{"compound": "Ba3As2Bi", "space_group": "P-62m, hexagonal", "method": "r2SCAN+D3(BJ)", "average volume per atom [A^3/atom]": 38.9}
{"compound": "AgAlSiS4", "space_group": "I-4", "method": "r²SCAN", "orientationally averaged effective hole mass (harmonic average) [m0]": 1.511}
{"compound": "Al3Ti2", "space_group": "C2/m, monoclinic", "method": "HSE06", "Debye temperature ΘD from the average sound velocity [K]": 526.6}
{"compound": "B5N3P2", "space_group": "Imm2, orthorhombic", "method": "GFN1-xTB (tight binding)", "average volume per atom [A^3/atom]": 8.1}
{"compound": "ordered Sc0.5In0.5N", "space_group": "R-3m, rhombohedral", "system": "at p = 6 GPa", "method": "PET-OMAD-S (machine-learned potential)", "average volume per atom [A^3/atom]": 11.5}
{"compound": "PbCdAg2Te4", "space_group": "I-42m, tetragonal", "method": "revTPSS", "remark": "doubtful: it includes the strain energy of another functional's geometry", "formation enthalpy [eV per atom]": -0.05}
{"compound": "Zr2N2O", "space_group": "I4/mmm, tetragonal", "system": "(001) plane strained biaxially by +1.6%", "method": "r²SCAN", "lattice strain Δd/d0 of the (001) planes [%]": -1.496}
{"compound": "ordered Hg0.8Zn0.2S0.4Te0.6", "space_group": "R3m, rhombohedral", "method": "Stillinger-Weber (force field)", "shear modulus (VRH average) [GPa]": 16.70, "Young's modulus E in the Hill approximation [GPa]": 45.13, "single-crystal elastic constant C11 [GPa]": 71.80, "single-crystal elastic constant C12 [GPa]": 39.06, "single-crystal elastic constant C13 [GPa]": 38.21, "single-crystal elastic constant C33 [GPa]": 81.66}
{"compound": "Zn2SSe", "space_group": "Cm", "method": "PET-OMat-S (machine-learned potential)", "formation enthalpy [eV per atom]": -0.75}
{"compound": "BiRuTa", "space_group": "F-43m, cubic", "method": "LDA", "CBM effective mass [m0]": 0.17}
{"compound": "CuRh", "space_group": "Pm-3m, cubic", "method": "MACE-MPA-0 (machine-learned potential)", "shear modulus (VRH average) [GPa]": 40.23, "Young's modulus E in the Hill approximation [GPa]": 111.4, "single-crystal elastic constant C11 [GPa]": 163.3, "single-crystal elastic constant C12 [GPa]": 159.5, "single-crystal elastic constant C44 [GPa]": 125.0, "Poisson's ratio (Voigt–Reuss–Hill average)": 0.385}
{"compound": "CrB3", "space_group": "R-3m", "method": "optB88-vdW", "remark": "doubtful: the average over energy may be far from the value at the Fermi level itself, and can even change the other way", "mean density of states in a window of roughly ±0.2 eV centred on EF [states/eV per atom]": 0.178}